Calculated properties

## amorphous Al2O3 with 7.2 OH/nm², reaction O-H* + HfCl4 → O-HfCl3* + HCl at a full inhibitor layer of butylphosphonic acid (bound by BuPO3H2 + OH* → PC4H10O3* + H2O; 5.4 per nm²), less one molecule per cell,, at a gas pressure of 10 Pa, in a 1.11 nm² simulation cell
transition-state theory on optB88-vdW//r²SCAN+rVV10 results
remark: not checked against measurements; from a constrained structure, not a true saddle; one patch of a glass that a learned potential made; the products lie above the transition state; the reference layer relaxed to a lower form; the slab has a lower form; the top may be a constrained point on the way into the layer; with estimated vibrations
decadic logarithm of the rate coefficient in s⁻¹ for reaction out of the adsorbed state at 250 °C: 7.0

## amorphous HfO2 with 6.7 OH per nm², reaction O-[C3H7Cl2Si]* + HfCp(NMe2)3 → O-Hf(C5H5)(NMe2)2* + [C3H7Cl2Si]NMe2* (HfCp(NMe2)3 = (cyclopentadienyl)tris(dimethylamido)hafnium) at a full inhibitor layer of trichloro(propyl)silane (bound by Si(nPr)Cl3 + H* → SiC3H7Cl2* + HCl; 2.5 per nm²), less one molecule per cell,, 1.19 nm² cell, gas at 10 Pa
transition-state theory on HSE06-D3(BJ)//r²SCAN+rVV10 results
remark: not checked against measurements; one patch of a glass that a learned potential made; with estimated vibrations
decadic logarithm of the rate coefficient in s⁻¹ for reaction out of the adsorbed state at 250 °C: -13.1

## amorphous SiO2 with 4.1 OH/nm², reaction HexSH → C6H13S* + H* (by S-H scission, opening one of the surface's Si-O bonds; HexSH = hexanethiol), at a gas pressure of 10 Pa, in a 1.45 nm² simulation cell
transition-state theory on optB88-vdW//r²SCAN+rVV10 results
remark: r2SCAN+rVV10 missed its lab check on sticking probabilities; a lower path may exist; one patch of a glass that a learned potential made; the saddle covers only part of the step; the slab has a lower form; with estimated vibrations
decadic logarithm of the rate coefficient in s⁻¹ for reaction out of the adsorbed state at 250 °C: -3.9

## amorphous Si3N4 surface with 4.3 NH2 nm⁻² and 4.3 NH nm⁻², reaction RuO4 → RuO4* (in which the surface's Si-N bond parts) at a full inhibitor layer of butylamine (bound by BuNH2 → C4H11N*; 1.7 per nm²), at a gas pressure of 10 Pa, in a 1.16 nm² simulation cell
transition-state theory on rev-vdW-DF2//r²SCAN+rVV10 results
remark: not checked against measurements; from a constrained structure, not a true saddle; its edge-sharing tetrahedra may be unusually reactive; one patch of a glass that a learned potential made; the adsorbed precursor is ionized, so this holds only at about one per cell; the slab has a lower form; with estimated vibrations
decadic logarithm of the rate coefficient in s⁻¹ for reaction out of the adsorbed state at 250 °C: -28.4